1. tetragonal BaTiO3 (P4mm), +0.8% biaxial strain in the (110) plane: PET-OMat-S+D3(BJ) (machine-learned potential) strain energy Es 1.318 meV atom⁻¹, average in-plane stress (tensile positive) 1.980 GPa
2. Ni2CoFe (No. 166), biaxial ε∥ = -1%, (0001) plane: DFT-r2SCAN average DOS within approximately ±0.2 eV of the Fermi level 0.865 states/eV per atom, mean Fermi velocity ⟨vF⟩ 3.653 10⁵ m/s, spin polarisation in the vicinity of the Fermi level -70.09 %, maximum atom-resolved spin moment 2.755 μB